monoclinic (P21/c) ZrO2 with Gd on 12.5% of the cation sites and compensating vacancies on 3.12% of the O sites, clamped to the polar phase's (001) plane at 0% biaxial strain, in its own lowest orientation, one quasi-random Zr28Gd4O62 cell
functional: r2SCAN+rVV10
effective coordination number of Gd: 6.7
mean bond length of Gd: 2.313 Å
effective coordination number of Zr: 6.5
mean bond length of Zr: 2.135 Å
effective coordination number of O: 3.3
mean bond length of O: 2.148 Å

polar orthorhombic (Pca21) HfO2 with Gd on 6.25% of the cation sites, Ce on 3.12% of the cation sites and compensating vacancies on 1.56% of the O sites, stress-free, one quasi-random Hf29Gd2CeO63 cell
functional: r2SCAN+rVV10
effective coordination number of Gd: 6.8
mean bond length of Gd: 2.308 Å
effective coordination number of Hf: 6.7
mean bond length of Hf: 2.130 Å
effective coordination number of Ce: 6.5
mean bond length of Ce: 2.270 Å

tetragonal (P42/nmc) ZrO₂ co-doped with Gd on 6.25% and Ge on 3.12% of the cation sites, with compensating vacancies on 1.56% of the O sites, cell and ions relaxed to zero stress, single Zr₂₉Gd₂GeO₆₃ SQS cell
functional: r2SCAN+rVV10
effective coordination number of Gd: 7.9
mean bond length of Gd: 2.348 Å
effective coordination number of Zr: 6.7
mean bond length of Zr: 2.153 Å
effective coordination number of Ge: 4.0
mean bond length of Ge: 1.786 Å

Hf₀.₅Zr₀.₅O₂ + 6.25 at.% Gd (cation basis), orthorhombic Pbca, antipolar, with 1.56% of O sites empty to balance the dopant charge, epitaxial constraint: polar phase (111), biaxial strain +3%, orientation of lowest energy for this phase, 1 SQS, Hf₁₅Zr₁₅Gd₂O₆₃
functional: r2SCAN+rVV10
effective coordination number of Gd: 7.0
mean bond length of Gd: 2.355 Å
effective coordination number of Hf: 6.6
mean bond length of Hf: 2.145 Å
effective coordination number of Zr: 6.5
mean bond length of Zr: 2.155 Å

Gd-doped, O-deficient tetragonal ZrO₂ (P42/nmc) with Gd on 6.25% of cation sites and compensating vacancies on 1.56% of O sites, epitaxial constraint: polar phase (111), biaxial strain -2%, orientation of lowest energy for this phase, 1 SQS, Zr₃₀Gd₂O₆₃
functional: r2SCAN+rVV10
effective coordination number of Gd: 7.8
mean bond length of Gd: 2.338 Å
effective coordination number of Zr: 6.7
mean bond length of Zr: 2.150 Å
effective coordination number of O: 3.4
mean bond length of O: 2.159 Å

antipolar orthorhombic (Pbca) Hf0.5Zr0.5O2 with Gd on 3.12% of the cation sites, Sc on 3.12% of the cation sites and compensating vacancies on 1.56% of the O sites, stress-free, one quasi-random Hf15Zr15GdScO63 cell
functional: r2SCAN+rVV10
effective coordination number of Gd: 6.0
mean bond length of Gd: 2.284 Å
effective coordination number of Hf: 6.7
mean bond length of Hf: 2.128 Å
effective coordination number of Zr: 6.8
mean bond length of Zr: 2.148 Å

antipolar Pbca polymorph of HfO₂ co-substituted with gadolinium (12.5% of metal sites) and germanium (6.25% of metal sites) and compensated by oxygen vacancies (3.12% of oxygen sites), cell and ions relaxed to zero stress, single Hf₂₆Gd₄Ge₂O₆₂ SQS cell
functional: r2SCAN+rVV10
remark: a more distorted form of the stress-free antipolar phase is lower
effective coordination number of Gd: 6.8
mean bond length of Gd: 2.306 Å
effective coordination number of Hf: 6.5
mean bond length of Hf: 2.124 Å
effective coordination number of Ge: 4.9
mean bond length of Ge: 1.862 Å